formula  case  method  remark  gallium-69 contact hyperfine constant [MHz]  b(⁶⁹Ga) (axial hf term, A∥ = a + 2b) [MHz]
wurtzite gallium nitride  complex formed by a Fe-for-Ga substitution and an O-for-N substitution, charge +1, spin 5/2, about Cs symmetry, nucleus: Ga with 4 N at 1.94 to 1.96 Å, 3.17 Å from the atom with the most spin, mean of 2 alike  DD-PBE0 on HSE06 geometries  the isotropic part lacks core polarization  5.71  1.12